Calculated properties

Task: estimate the transition-state theory on ωB97M-V//r2SCAN+rVV10 result for the reaction O-H* + Ru(acac)2(CO)2 → O-Ru(acac)(CO)2* + Hacac (Ru(acac)2(CO)2 = bis(acetylacetonato)dicarbonylruthenium) at a full inhibitor layer of (dimethylamino)trimethylsilane (bound by SiMe3(NMe2) + H* → SiC3H9* + C2H7N; 0.7 per nm²) on methylated amorphous SiO2 (a model of SiOCH), with 2.8 Si-CH3 and 1.4 OH per nm² (1.45 nm² cell, gas at 10 Pa) (remark: not checked against measurements; from a constrained structure, not a true saddle; one patch of a glass that a learned potential made; the slab may have a lower form; the top may be a constrained point on the way into the layer; with estimated vibrations).
Answer: log10 of the net rate per site in s⁻¹, ignoring competing reactions (150 °C) -16.4, log10 of the net rate per site in s⁻¹, ignoring competing reactions (250 °C) -13.8 and log10 of the net rate per site in s⁻¹, ignoring competing reactions (350 °C) -12.1

Q: What does transition-state theory on HSE06-D3(BJ)//r2SCAN+rVV10 give for the reaction N-H* + Hf(NMe2)4 → N-Hf(NMe2)3* + HNMe2 (Hf(NMe2)4 = tetrakis(dimethylamido)hafnium) at a full inhibitor layer of butanoic acid (bound by nPrCOOH + NH2* → C4H7O2* + NH3; 4.3 per nm²) on a-Si3N4 surface bearing 4.3 NH2 groups and 4.3 NH groups per nm² (in-plane cell area 1.16 nm², pressure of the gas 10 Pa) (remark: not checked against measurements; from a constrained structure, not a true saddle; its edge-sharing tetrahedra may be unusually reactive; one patch of a glass that a learned potential made; the final products' energy is unknown; the slab has a lower form; with estimated vibrations)?
A: The log10 of the net rate per site in s⁻¹, ignoring competing reactions (150 °C) is -59.8, the log10 of the net rate per site in s⁻¹, ignoring competing reactions (250 °C) is -49.6 and the log10 of the net rate per site in s⁻¹, ignoring competing reactions (350 °C) is -42.7.